Computed values

* the first transition state in the aqueous cleavage of the Si-N bond of Si(NHSiH3)F2-NHSiH3 (a cluster model of silicon nitride) by HF2⁻ with NH4⁺, 3 further explicit waters, etchant at 1 mol/L, its parts already together, associative path; at this point: Si-F forms: B3LYP-D4/C-PCM Si-N bond distance (bond to the leaving group) 1.700 Å, unsigned wavenumber of the imaginary mode 46 cm-1, forming Si–F bond distance 2.775 Å, ∠(incoming group···central atom–leaving group) 73 °
* product complex of the gas-phase silylation Co(Me-amd)2 + Si2H6 → Co(Me-amd)(SiH3) + SiH3N(C(CH3)(NCH3))(CH3), quartet; Me-amd: N,N'-dimethylacetamidinate: ωB97X-D3(BJ) separation of the silicon and nitrogen atoms between which the reaction forms a bond 1.76 Å, Si-N MBO (bond formed on reaction) 1.02
* third transition state of HF$_{2}$⁻ attack on the silicon nitride model cluster Si(OH)$_{3}$-NH$_{2}$ in aqueous solution (Si–N cleavage pathway), 1 further explicit water, etchant at 1 mol/L, associative path; at this point: Si-N breaks: B3LYP-D4/C-PCM Si-N bond distance (bond to the leaving group) 2.393 Å, unsigned wavenumber of the imaginary mode 181 cm-1
* transition state no. 3 for aqueous Si-N bond cleavage of the SiCN cluster model Si(CH$_{3}$)(OH)$_{2}$-NHSiH$_{3}$ by HF$_{2}$⁻ together with a NH$_{4}$⁺ ion, 3 further explicit waters, etchant at 1 mol/L, its parts already together, associative path; at this point: Si-N breaks: B3LYP-D4/C-PCM Si-N bond distance (bond to the leaving group) 2.393 Å, unsigned wavenumber of the imaginary mode 135 cm-1
* first transition structure for solution-phase hydrolysis by water of the Si–N linkage of Si(NH$_{2}$)$_{3}$–NH$_{2}$, a silicon nitride cluster model, 2 further explicit waters, in pure water, associative path; at this point: Si-O forms: B3LYP-D4/C-PCM Si-N bond distance (bond to the leaving group) 1.869 Å, unsigned wavenumber of the imaginary mode 122 cm-1, forming Si–O bond distance 2.582 Å, ∠(incoming group···central atom–leaving group) 71 °
* intermediate in the aqueous cleavage of the Si-N bond of Si(OH)3-NHSiH3 (a cluster model of silicon nitride) by acid hydrolysis with H3O⁺, 1 further explicit water, etchant at 1 mol/L, associative path; at this point: adduct: B3LYP-D4/C-PCM Si-N bond distance (bond to the leaving group) 1.917 Å
* the fourth intermediate in the aqueous cleavage of the Si-N bond of Si(CH3)(NH2)2-NHSiH3 (a cluster model of SiCN) by H2F3⁻, 3 further explicit waters, etchant at 1 mol/L, associative path; at this point: adduct: B3LYP-D4/C-PCM Si-N bond distance (bond to the leaving group) 1.977 Å